r2SCAN+rVV10 gives orthorhombic Y₄SeS₅ in Immm an elastic constant C44 of 22.9 GPa, an elastic constant C55 of 32.9 GPa and an elastic constant C66 of 54.3 GPa.
DFT-r2SCAN predicts that V5CrRu4 in P4/mmm has an elastic constant C11 of 362 GPa, an elastic constant C12 of 126 GPa, an elastic constant C13 of 142 GPa, an elastic constant C33 of 388 GPa, an elastic constant C44 of 95.8 GPa and an elastic constant C66 of 103 GPa.
DFT-r2SCAN gives Gd3Si2O6Cl5 in C2/m an elastic constant C46 of 0.8 GPa.
DFT-r2SCAN predicts that tetragonal Pt₆MnZr in P4/mmm has an elastic constant C11 of 323 GPa, an elastic constant C12 of 180 GPa, an elastic constant C13 of 188 GPa, an elastic constant C33 of 323 GPa, an elastic constant C44 of 119 GPa and an elastic constant C66 of 109 GPa.
r2SCAN+rVV10 predicts that LiLaBi2 in P4/nmm has an elastic constant C11 of 95.8 GPa, an elastic constant C12 of 39.1 GPa, an elastic constant C13 of 36.0 GPa, an elastic constant C33 of 40.9 GPa, an elastic constant C44 of 31.3 GPa and an elastic constant C66 of 47.0 GPa.
DFT-r2SCAN gives triclinic Mn₃Gd₂Sb₄S₁₂ in P1̄ an elastic constant C11 of 97.2 GPa, an elastic constant C12 of 26.0 GPa, an elastic constant C13 of 24.1 GPa, an elastic constant C22 of 73.5 GPa, an elastic constant C23 of 28.9 GPa and an elastic constant C33 of 83.3 GPa.
r2SCAN+rVV10 predicts that triclinic C₂₀H₂₄CuN₁₈O₈ in P1̄ has an elastic constant C11 of 25.5 GPa, an elastic constant C12 of 17.1 GPa, an elastic constant C13 of 15.2 GPa, an elastic constant C22 of 31.8 GPa, an elastic constant C23 of 14.1 GPa and an elastic constant C33 of 29.0 GPa.
r2SCAN+rVV10 gives orthorhombic Ge₄SbTe₅ in Immm (remark: elastically unstable) an elastic constant C44 of -1.2 GPa, an elastic constant C55 of 41.1 GPa and an elastic constant C66 of 11.7 GPa.
DFT-r2SCAN gives orthorhombic Zr₂HfN in Immm an elastic constant C11 of 279 GPa, an elastic constant C12 of 96.3 GPa, an elastic constant C13 of 55.8 GPa, an elastic constant C22 of 315 GPa, an elastic constant C23 of 99.9 GPa and an elastic constant C33 of 252 GPa.
DFT-r2SCAN gives tetragonal ZnPtPdHf in I4̄m2 an elastic constant C11 of 209 GPa, an elastic constant C12 of 166 GPa, an elastic constant C13 of 161 GPa, an elastic constant C33 of 274 GPa, an elastic constant C44 of 79.6 GPa and an elastic constant C66 of 103 GPa.
r2SCAN+U predicts that rhombohedral Fe₂BiCaO₆ in R3 has an elastic constant C11 of 273 GPa, an elastic constant C12 of 135 GPa, an elastic constant C13 of 85.5 GPa, an elastic constant C33 of 173 GPa, an elastic constant C44 of 63.9 GPa and an elastic constant C14 of 9.3 GPa.
r2SCAN+rVV10 gives orthorhombic YTe₂Se in Cmcm an elastic constant C44 of 15.3 GPa, an elastic constant C55 of 56.6 GPa and an elastic constant C66 of 16.3 GPa.